Calculated properties

LAK on r2SCAN geometries gives an O atom (bonded to 2 Ga and 1 Zn; 2.88 Å from the defect) at interstitial H (charge -1; as H on metal; nearest metals Ga at 1.7 Å, Ga at 2.0 Å, Ga at 2.5 Å, Zn at 2.9 Å and Ga at 3.1 Å) in a-GaZnO (Ga:Zn = 5:1) (remark: such values missed their lab check; a learned potential made the glass; usually not the lowest form at this charge) a C_Q(¹⁷O) of 3.17 MHz.

HSE06 ΔSCF predicts that a C atom (bonded to 2 O at 1.37 to 1.39 Å and 2 Si at 1.90 to 1.92 Å; bonded to the added O; 0.5 Å into the 4H-SiC from the interface at the C face (000-1) of 4H-SiC) at interstitial O (charge 0; 0.5 Å into the 4H-SiC from the interface at the C face (000-1) of 4H-SiC) in a stack of nitrided SiO2 on the polar faces of 4H-SiC (remark: atoms' shifts narrowly missed their lab check; one small model of the interface; a lower structure may be missing) has a C 1s XPS chemical shift from the mean binding energy in the defect-free 4H-SiC interior of 3.82 eV.

DD-r2SCAN predicts that Si substituting for Hf in monoclinic hafnium oxide (space group P2_1/c, no. 14) (net spin 1 μB at charge -1 and 0 μB at charge -2) (remark: such values missed their lab check) has a lattice relaxation energy in charge state -1, starting from the relaxed structure of charge state -2 of 1.30 eV, a mean number of phonons emitted (Huang–Rhys factor) on relaxing in charge state -1 from the charge -2 geometry of 25, a ħΩ (charge -1, -1/-2 configuration coordinate) of 48 meV, a lattice relaxation energy in charge state -2, starting from the relaxed structure of charge state -1 of 1.10 eV, a mean number of phonons emitted (Huang–Rhys factor) on relaxing in charge state -2 from the charge -1 geometry of 22 and a ħΩ (charge -2, -1/-2 configuration coordinate) of 43 meV.

DFT-r2SCAN gives Al_In with added H near the a-HfO2/a-In2O3 interface (0.3 Å into the amorphous In2O3 from interface 1) (remark: one site in one model; not checked against measurements) an energy required to remove the H atom to a free atom, with the Fermi level at the VBM of amorphous In2O3 of 4.60 eV, an energy required to remove the H atom to a free atom, with the Fermi level at midgap of amorphous In2O3 of 4.03 eV and an energy required to remove the H atom to a free atom, with the Fermi level at the CBM of amorphous In2O3 of 3.47 eV.